Crystal	Symmetry	System	Method	Remark	Result	experimental value
rhombohedral Sn3Si4Ge7	No. 160	+1.5% biaxial strain in the (0001) plane, other dimensions held	CHGNet 0.3.0 (machine-learned potential)	doubtful: it relaxed to a cell whose proportions differ from the given one's by over 8%	energy difference ΔE with respect to the unstrained lattice 3.506 meV atom⁻¹; avg. in-plane stress (+ = tension) 1.442 GPa	-
orthorhombic TeF4	No. 19	-	DFT-LDA	-	average electron effective mass 1.16 m₀	-
trigonal SnPtS4	No. 164	-	DFT-LDA	-	average electron effective mass 0.39 m₀	-
ordered Zr0.5Ti0.5SnSe4	-	atomically thin sheet	DFT (PBEsol)	-	direction-averaged hole mass m_h (harmonic mean) 0.626 m₀	-
Ti2S3Se	-	sheet, +2% uniaxial strain along a shortest lattice vector	MACE-MPA-0 (machine-learned potential)	-	energy difference ΔE with respect to the unstrained lattice 2.774 meV atom⁻¹; in-plane uniaxial stress (+ tensile, − compressive) 1.333 N/m	-
zinc-blende GaN	No. 216	+1.2% biaxial strain in the (110) plane	DFT (PBE)	-	calculated band-gap energy 1.26 eV	unstrained GaN (zincblende, F-43m): band gap = 3.23 eV (direct, modulated photoreflectance)
rhombohedral PbZnSeTe	No. 160	-	DFT-LDA	-	V/N 30.3 Å3/atom	-
trigonal Mg2ZnO3	No. 164	+2.4% biaxial strain in the (0001) plane, other dimensions held	DFT-LDA	-	softest optical mode frequency at q = 0 (negative if unstable) 129.6 cm^-1; mean high-frequency relative permittivity 3.718; isotropically averaged refractive index n(λ → ∞) 1.928; n_e − n_o -0.034	-